Calculated properties

At the r2SCAN meta-GGA level, Nb2W2C3 (R3m) shows a volumetric mass density of 11.86 g cm⁻³, an avg. NN distance rNN of 2.166 Å, a length of lattice vector a of 3.078 Å, a unit cell dimension c of 30.18 Å and a mean first-shell distance ⟨R⟩ for the W site of 2.166 Å.
According to DFT (PBEsol), ScGaAlN3 (P3m1) has a conduction-band effective mass of 0.46 m₀.